DFT results

Crystal & Symmetry & Case & Theory & Remark & Result \\
\hline
NiPtGe$_{2}$ & P2$_{1}$/m & (010)-oriented surface, 9.0 Å thick film & DFT-PBEsol & - & DOS near E$_{F}$ (about ±0.2 eV) 0.511 states/eV per atom \\
Mo$_{3}$TaS$_{6}$Se$_{2}$ & P-6m2 & - & HSE06+D3(BJ) & - & DOS near E$_{F}$ (about ±0.4 eV) 0.149 states/eV per atom \\
Zr10Ga3Bi3 & P-62m & neutral Zr vacancy (next to 2 Bi, 3 Ga and 10 Zr), 32-atom cell & r²SCAN+SOC & - & DOS near E$_{F}$ (about ±0.4 eV) 0.609 states/eV per atom \\
WNbTaHfC$_{4}$ & Cm & - & vdW-DF2 & - & volume 11.9 Å^3/atom \\
Ru$_{3}$V$_{3}$Nb$_{2}$ & Cmmm & - & DFT (r2SCAN) & - & volume 14.5 Å^3/atom \\
ZrSc$_{2}$N$_{2}$ & R-3m & - & DFT-PBEsol & - & bulk modulus K 139 GPa \\
ordered GeSb$_{2}$S$_{0.5}$Te$_{3.5}$ & Cm & neutral vacancy on the tellurium sublattice (site 4 of 7), 42 atoms per supercell, pure elements as reference & PET-MAD-S 1.6 (machine-learned potential) & doubtful: it includes the strain energy of another functional's geometry & formation energy E$_{f}$ 1.42 eV \\
Zn$_{4}$Au$_{5}$Ge & P4/mmm & (101)-oriented surface, 6.3 Å thick film & vdW-DF & - & DOS near E$_{F}$ (about ±0.2 eV) 0.367 states/eV per atom \\
Al2 Bi1 O8 Sb1 & Cmmm & substitutional mercury on the aluminum site ($\mathrm{Hg_{Al}}$), 1/4 substitution & DFT (r2SCAN) & doubtful & total spin moment per cell 0.500 μ_B; max. atomic spin moment m$_{s}$ 0.112 μ_B \\
VTa$_{3}$B$_{4}$ & Cm & - & PET-MAD-S 1.6 (machine-learned potential) & - & transverse elastic wave velocity in the polycrystal 4.073 km/s; Θ$_{D}$ (elastic) 605.5 K \\
ordered Hf$_{2}$TiSi$_{0.5}$Ge$_{1.5}$ & Cm & - & rev-vdW-DF2 & doubtful: it includes the strain energy of another functional's geometry & E$_{form}$ -0.62 eV/atom \\
GaZnPdRh & F-43m & (110)-oriented surface, 4.2 Å thick film & hybrid DFT (HSE06) & - & DOS near E$_{F}$ (about ±0.2 eV) 0.320 states/eV per atom \\